Relaxed structures from a DFT study of perovskite CaTiO3 with 1 In for Ti and 1 F for O in 8 formula units; lowest arrangement found, stress-free

They can include metastable forms, forms that only their symmetry keeps from distorting, and reference structures, such as a clean host or a free molecule. Many lattices were held, and may come from another functional. Learned potentials proposed many of the starting structures, and made any amorphous part.

A crystal, started in the perovskite structure (8 Ca, 1 F, 1 In, 23 O and 7 Ti atoms), loosely relaxed in PBEsol with the lattice free:
40
Lattice="7.668 -0.0964 -0.0113 -0.0963 7.7234 -0.0024 -0.0113 -0.0025 7.6373" pbc="T T T"
O 5.387 1.629 0.01
O 2.069 2.329 0.009
Ca 4.03 3.647 0.018
O 5.924 6.047 0.026
Ca 0.04 3.635 0.052
O 1.326 5.503 0.113
Ca 3.988 7.436 0.073
Ca 0.076 7.56 0.058
O 2.13 7.674 1.546
O 7.634 1.493 1.626
O 6.007 3.747 1.637
O 3.755 5.398 1.552
Ti 5.754 1.855 1.887
Ti 1.905 1.97 1.877
Ti 5.716 5.738 1.903
Ti 1.908 5.827 1.904
O 3.801 2.161 2.211
O 5.329 7.624 2.179
O 1.556 3.77 2.292
O 7.56 5.985 2.282
O 2.33 6.03 3.741
Ca 7.437 0.057 3.809
Ca 3.735 0.21 3.752
O 6.061 2.019 3.818
Ca 3.584 3.949 3.767
Ca 7.379 3.992 3.755
O 5.41 5.324 3.81
O 1.713 1.388 3.856
O 1.424 3.694 5.266
O 3.794 2.2 5.435
O 7.486 6.091 5.369
O 5.247 7.621 5.446
Ti 5.69 1.907 5.712
Ti 1.8 1.994 5.651
In 1.82 5.691 5.736
Ti 5.637 5.783 5.68
O -0.014 1.498 6.035
O 6.06 3.717 6.01
O 3.841 5.325 6.124
F 2.333 0.053 6.235

A crystal, started in the perovskite structure (8 Ca, 1 F, 1 In, 23 O and 7 Ti atoms), relaxed in PBEsol with the lattice free:
40
Lattice="7.6373 0.0001 -0.0112 0.0001 7.7269 0.0985 -0.0112 0.0985 7.6684" pbc="T T T"
O 6.018 1.644 0.012
Ca 3.822 0.157 0.245
O 2.213 6.287 0.158
Ca 3.89 4.048 0.28
O 3.817 2.156 1.598
O 1.617 3.905 1.574
O 5.995 3.893 1.633
O 7.591 6.185 1.712
Ti 5.725 1.927 1.934
Ti 1.919 1.899 2.019
Ti 1.881 5.739 1.955
Ti 5.725 5.771 2.014
O 5.453 0.047 2.214
O 3.808 5.464 2.214
O 2.18 0.079 2.298
O 7.627 1.771 2.277
Ca 7.616 3.75 3.649
Ca 7.566 7.499 3.673
O 5.428 2.307 3.847
O 1.481 5.51 3.802
Ca 3.883 0.296 3.923
O 2.198 2.363 3.857
O 6.061 5.527 3.858
Ca 3.875 4.063 4.074
F 1.419 0.201 5.3
O 3.901 6.163 5.292
O 6.1 0.125 5.42
O -0.005 2.465 5.593
Ti 5.81 1.94 5.736
In 1.914 5.834 5.83
O 3.783 1.518 5.947
Ti 1.998 2.125 5.87
Ti 5.683 5.804 5.89
O 5.353 3.952 6.093
O 2.382 3.837 6.217
O 7.527 5.641 6.289
Ca 7.575 3.716 7.609
Ca 7.588 7.67 7.591
O 1.588 1.661 7.666
O 5.321 6.217 7.725

A crystal, started in the perovskite structure (8 Ca, 1 F, 1 In, 23 O and 7 Ti atoms), relaxed in r2SCAN+rVV10 with the lattice free:
40
Lattice="7.6497 0.0012 -0.009 0.0012 7.7246 0.0883 -0.009 0.0882 7.6745" pbc="T T T"
O 6.018 1.644 0.012
O 2.221 6.268 0.15
Ca 3.833 0.151 0.234
Ca 3.891 4.049 0.268
O 3.823 2.151 1.607
O 1.631 3.898 1.577
O 5.999 3.888 1.637
O 7.61 6.167 1.71
Ti 5.735 1.936 1.931
Ti 1.92 1.902 2.007
Ti 1.89 5.747 1.954
Ti 5.734 5.783 2.005
O 5.469 0.041 2.213
O 3.819 5.473 2.215
O 2.174 0.072 2.301
O 7.64 1.768 2.269
Ca 7.631 3.753 3.657
Ca 7.585 7.508 3.679
O 5.443 2.297 3.849
O 1.502 5.501 3.803
Ca 3.886 0.279 3.919
O 2.194 2.35 3.86
O 6.071 5.526 3.86
Ca 3.875 4.053 4.062
F 1.433 0.184 5.316
O 3.907 6.155 5.313
O 6.107 0.117 5.431
O -0.005 2.444 5.597
Ti 5.813 1.942 5.741
In 1.918 5.825 5.828
O 3.788 1.516 5.946
Ti 1.998 2.116 5.865
Ti 5.699 5.802 5.874
O 5.366 3.94 6.089
O 2.37 3.827 6.216
O 7.544 5.632 6.275
Ca 7.594 3.722 7.617
Ca 7.6 7.665 7.594
O 1.601 1.645 7.672
O 5.346 6.2 7.728

A crystal, started in the perovskite structure (8 Ca, 1 F, 1 In, 23 O and 7 Ti atoms), relaxed in LDA with the lattice free:
40
Lattice="7.5612 0.0011 -0.0103 0.0011 7.631 0.1056 -0.0103 0.1053 7.5903" pbc="T T T"
O 5.967 1.607 0.019
Ca 3.79 0.163 0.247
O 2.211 6.203 0.162
Ca 3.85 4.021 0.285
O 3.78 2.131 1.582
O 1.594 3.843 1.572
O 5.946 3.837 1.617
O 7.522 6.114 1.699
Ti 5.669 1.927 1.91
Ti 1.885 1.889 1.953
Ti 1.872 5.7 1.952
Ti 5.664 5.733 1.987
O 5.39 0.036 2.203
O 3.773 5.383 2.208
O 2.164 0.06 2.28
O 7.551 1.736 2.275
Ca 7.543 3.703 3.6
Ca 7.492 7.412 3.647
O 2.187 2.325 3.835
O 5.367 2.285 3.814
O 1.46 5.434 3.777
O 6.013 5.449 3.838
Ca 3.836 0.324 3.877
Ca 3.834 4.022 4.044
O 3.862 6.1 5.235
F 1.383 0.201 5.263
O 6.044 0.115 5.364
O 0.002 2.443 5.539
Ti 5.73 1.944 5.686
Ti 1.969 2.109 5.777
In 1.898 5.769 5.777
Ti 5.637 5.761 5.804
O 3.752 1.495 5.897
O 5.297 3.895 6.043
O 2.37 3.796 6.169
O 7.457 5.572 6.249
Ca 7.504 3.68 7.53
Ca 7.514 7.582 7.5
O 1.568 1.64 7.606
O 5.267 6.148 7.66
